Calculated properties

When [BiCl(H2O)7]²⁺ dissolved in water (dodecahedral, singlet) is calculated with B3LYP-D4/C-PCM with 12 explicit outer waters, the average bond distance r(Bi–Cl) is 2.774 Å, the mean Bi–O(aqua) distance is 2.567 Å, the number of hydrogen bonds donated to outer-sphere water molecules is 13 and the number of solute–outer water hydrogen bonds with the solute as acceptor is 7.